| Formula | Symmetry | Method | μe in the photodiode [cm²/(V s)] | μp in the photodiode [cm²/(V s)] |
|---|---|---|---|---|
| monoclinic KSbP2Se6 | P2_1, #4 | AMSET (on r2SCAN's bands) | 1.8 | 2.3 |